First-principles data

La6GeS4 (Cmcm) by r²SCAN+rVV10 => volume magnetization μ_0M 0.040 T, spin polarisation P(E_F) 8 %
WRh3Ir2 (Pmmn) by r2SCAN => number of electrons in occupied 5d states per W atom 4.8, occupied W 5d band center relative to the Fermi level -3.56 eV, number of electrons in occupied 4d states per Rh atom 8.2, occupied Rh 4d band center relative to the Fermi level -3.36 eV, number of electrons in occupied 5d states per Ir atom 7.8, occupied Ir 5d band center relative to the Fermi level -3.78 eV
AuGa (I4/mcm) by r2SCAN => ε″ (interband, 3 eV) 12, ε″ (interband, 5 eV) 4.2
EuIn2Se2S2 (Cccm) by r²SCAN+rVV10 shifted to the HSE06 gap => long-wavelength refractive index 2.49, high-frequency dielectric constant 6.20, optical constant n at 589 nm 2.69, double refraction at long wavelengths 0.294, birefringence Δn at 589 nm 0.294, absorption threshold for vertical transitions at α = 1 μm⁻¹ 1.80 eV
Mg3In4 (Cmmm) by r2SCAN => density of states at the Fermi level 0.36 per eV per atom
CsAgIn2Br8 (P-3) by r²SCAN+rVV10 => number of electrons in occupied 5p states per Cs atom 6.0, mean energy of the filled cesium 5p states measured from the valence band edge -7.21 eV, number of electrons in occupied 4d states per Ag atom 9.9, mean energy of the filled silver 4d states measured from the valence band edge -1.88 eV, number of electrons in occupied 5s states per In atom 0.9, mean energy of the filled indium 5s states measured from the valence band edge -6.34 eV
Sc8NSe4S3 (R-3m) by r2SCAN => density of states at the Fermi level 0.44 per eV per atom
cubic hafnium tungstate by HSE06 => theoretical band gap E_g 5.46 eV
MnNpSn2S5 (Cmc2_1), 237Np Mössbauer spectrum by r²SCAN+rVV10 => isomer shift at Np nuclei (NpAl2 standard) -3 mm/s
KTl2TiBr6 (P-1) by r²SCAN+U+rVV10 => effective mass of holes at an angle of 8° to [110] 1.6 m_e, effective mass of holes at an angle of 8° to [1−10] 3.1 m_e, effective mass of holes at 7° to the ab-plane normal 16 m_e
tin(IV) sulfide (P6_3/mmc) by r²SCAN+rVV10 => electron effective mass m_n* (density of states) 1.2 m_e, effective conduction band density of states (300 K) 3.2e+19 cm^-3, splitting between the lowest and second-lowest conduction bands 0.17 eV, hole effective mass 1.0 m_e, hole density-of-states effective mass 6.4 m_e, effective density of states for holes at T = 300 K 4.1e+20 cm^-3
Mn4SnS8 (R-3m) by r2SCAN => fractional change in magnetic moment per fractional change in volume 0.36, bulk modulus (K) 39.0 GPa
Lu2CoGa3 (P-3m1) by r2SCAN => maximum local spin magnetic moment μ_spin within a sphere 1.63 Bohr magnetons, energy of the lowest competing magnetic order relative to the lowest altermagnetic order -171 meV per magnetic atom
Mg11Rh2 (I-43m) by r2SCAN => bulk modulus B_0 57 GPa
VFe6Pd12 (R-3) by r2SCAN => V/N 14.2 Å^3/atom
Cs2CaTe2 (Ibam) by r²SCAN+rVV10 => shortest Ca–Te distance 3.04 angstrom, shortest Cs–Te distance 3.80 angstrom
Y3ZrPd12 (P4/mmm) by r2SCAN => Drude plasma energy ħΩ_p 3.89 eV, r.m.s. Fermi speed 6.33 ×10⁵ m/s, product of electrical resistivity ρ and carrier mean free path λ 22.2 ×10⁻¹⁶ Ω m², min. plasma freq. 3.86 eV, largest principal plasma frequency 3.90 eV, electrical resistivity times electron mean free path (ρ·λ) for transport along the best axis 20.5 ×10⁻¹⁶ Ω m²
cesium hexafluorobismuthate (R-3) by r2SCAN => m_h (∥ ab) 16 m_e, hole effective mass along c 40 m_e
CsCaSmCl6 (P-31c) by r²SCAN+rVV10 => electron eff. mass (ab plane) 7.2 m_e, electron effective mass along the c axis 25 m_e
Tl3La2AcS6 (C2/m) by r²SCAN with spin–orbit coupling => spin-splitting energy ΔE (VB) 0.00 meV, linear-in-k valence-band spin-splitting parameter 0.00 eV Å, conduction-band spin splitting 0.00 meV, conduction-band spin-splitting coefficient α 0.00 eV Å
Y2RhPd (P4/mmm) by r2SCAN => modulus of rigidity 25.1 GPa, tensile modulus 69.7 GPa, Poisson's coefficient ν 0.39, D_calc 7.77 g/cm³, bulk modulus (K) 106 GPa, Ranganathan–Ostoja-Starzewski anisotropy index 1.6
ZrV2B6 (P6/mmm) by r2SCAN => density of states at the Fermi level 0.40 per eV per atom
DyRhZn (Pnma) by r2SCAN => stiffness matrix element C44 51.9 GPa, stiffness matrix element C55 32.6 GPa, stiffness matrix element C66 32.1 GPa
C10H12N6O (C2/c) by r²SCAN+rVV10 => ΔE_hull 379 meV per atom, cohesive energy 4.64 eV/atom, D_calc 1.33 g/cm³